DFT results

When orthorhombic NiZnF4 (space group Cmmm, #65) is calculated with r2SCAN+U, the net moment is 0.00 μB per atom. When tetragonal PdF4 (space group I-4, #82) is calculated with DFT (r2SCAN), the density is 4.29 g/cm³, the energy above competing phases is 41 meV/atom and the cohesive energy is 2.84 eV/atom. When LaFeSb2 (space group P4/nmm) is calculated with DFT (PBE), the calculated band gap is 0.00 eV. When MgCrP2O7 (space group P-1) is calculated with r2SCAN+U, the density is 3.25 g/cm³ and the energy above competing phases is 110 meV/atom. We ran r2SCAN+U on rhombohedral VLiF3 (space group R3c, #161) and found that its net moment is 0.60 μB per atom. When rhombohedral Cu3K2RbP2 (space group R-3m, #166) is calculated with HSEsol, the volume is 23.3 Å³ per atom. We ran DFT (r2SCAN) on orthorhombic Rh5Eu2B4 (space group Fmmm, #69) and found that its shear modulus is 93 GPa and its Young's modulus is 237 GPa. We ran hybrid DFT (HSE06) on orthorhombic ThCaCsF7 (space group Amm2, #38) and found that its volume is 19.8 Å³ per atom.